Calculated properties

MgCdZn3O5 (Imm2)
functional: HSE06
E<sub>form</sub>: -1.65 eV/atom

nickel digermanide (NiGe<sub>2</sub>) (Fm-3m)
functional: r²SCAN
E<sub>form</sub>: -0.11 eV/atom

AgInSe<sub>2</sub>O<sub>8</sub> (C2/m)
functional: HSE06
E<sub>form</sub>: -0.80 eV/atom

Lu2Se3 (R-3c)
functional: r2SCAN+SOC
E<sub>form</sub>: -2.07 eV/atom